Hf4PtRh [P4/mmm] was studied in PBEsol, where its electrical resistivity at 300 K equals 24.7 uOhm cm.